We ran r²SCAN+rVV10 on monoclinic Ta2O3F4 (P21/m) and found that its volume is 12.7 Å^3/atom.